We ran r2SCAN+rVV10 on wurtzite AlN co-doped with Ca (8.33% of cation sites) and Zr (8.33% of cation sites) ((0001) film at +1% biaxial strain, one quasi-random Al40Ca4Zr4N48 cell, uniform polarization reversal through the layered hexagonal structure) and found that its volume per cation at the transition state is 20.45 Å^3, its c/a ratio in the transition-state geometry is 1.391 and its calculated Eg (at the transition state) is 1.89 eV. We ran DFT-r2SCAN on a substitutional Cu impurity at the Y site (Cu_Y) in C-type yttrium(III) oxide (on the Y site with 6 O neighbours at a mean 2.28 Å, net spin 1 μB at charge -1 and 0 μB at charge -2) (remark: it has rearranged away from the named sites; such barriers missed their lab check, and real ones can be far lower) and found that its classical barrier for electron capture at charge state -1 (configuration-coordinate diagram) is 0.08 eV and its activation barrier for capture of an electron at charge -1, Marcus model is 0.05 eV. When adsorbed NO on the (100) surface of rhodium (1.16 nm² cell) is calculated with rev-vdW-DF2 (remark: at best metastable in rev-vdW-DF2; a forced packing, past saturation), the work function at a coverage of 15.5 per nm² is 6.07 eV and the layer-averaged Bader charge of the adsorbates at a surface density of 15.5 nm⁻² is -0.31 e. When an O atom (bonded to 3 In and 1 Zn; to 2 In and 1 Zn without the defect; 3.22 Å from the defect) at interstitial H (charge -1; as H on metal; nearest metals Zn at 1.7 Å, Zn at 1.8 Å, Zn at 2.8 Å, Zn at 3.1 Å and In at 3.5 Å) in a-In-Zn-O (cation ratio In:Zn = 1:1) is calculated with DFT-r2SCAN (remark: such values missed their lab check; a learned potential made the glass; usually not the lowest form at this charge), the ¹⁷O quadrupolar coupling constant C_Q is 2.99 MHz and the quadrupole asymmetry parameter η is 0.26. When the gas-phase dissociative electron attachment e⁻ + HNsBu2 → CH3CH2CH(CH3)NH + CH3CHCH2CH3⁻ (parent molecule: di-sec-butylamine) is calculated with CCSD(T)//ωB97X-D3(BJ) (remark: not checked against measurements), the Eth (thermochemical, 0 K) is 3.60 eV. We ran DFT-HSE06 on the Y–Hf complex (Y_Al–Hf_Al) in aluminium nitride (in its lowest form at each charge) (remark: not checked against measurements) and found that its relaxation volume (charge state +1, electron reservoir at the VBM) is 20.2 Å^3, its relaxation volume for q = +1, EF at the CBM is 27.2 Å^3, its dΔE_f/dε for (001) in-plane biaxial strain (positive in tension), q = +1, εF = 0 at the VBM is -411 meV/%, its strain sensitivity of the defect formation energy under [100] uniaxial tensile stress, signed minimum over orientations (q = +1, Fermi level at VBM) is -147 meV/% and its formation energy change per unit tensile strain under [100] uniaxial stress, highest value over orientations, q = +1, EF at the valence band maximum is -145 meV/%. We ran PBEsol + non-self-consistent spin-orbit coupling on rescaled r2SCAN geometries on an unsupported (010) film with a thickness of 3.96 nm, made of orthorhombic zirconium disilicide (space group Cmcm) (26 atomic layers, both faces Si-terminated and cut 2.14 Å above the next Zr layer) and found that its N(EF) is 0.323 states/(eV atom). When solid Sc(thd)3 (molecular crystal, space group C2/c, 4 formula units per primitive cell, an ordered model of a disordered crystal) is calculated with rev-vdW-DF2, the Sc-O bond length (avg.) is 2.095 Å, the closest intermolecular H···H contact is 2.13 Å, the nearest C–H distance between neighboring molecules is 2.77 Å, the closest intermolecular C···C contact is 3.41 Å and the nearest Sc–C distance between neighboring molecules is 4.18 Å.